First-principles data

Crystal & Space group & Functional & Interband ε2 (3 eV) & Interband ε2 (5 eV) \\
\hline
Ca$_{2}$AgAu & P2$_{1}$/m, No. 11 & DFT-r2SCAN & 5.2 & 4.2 \\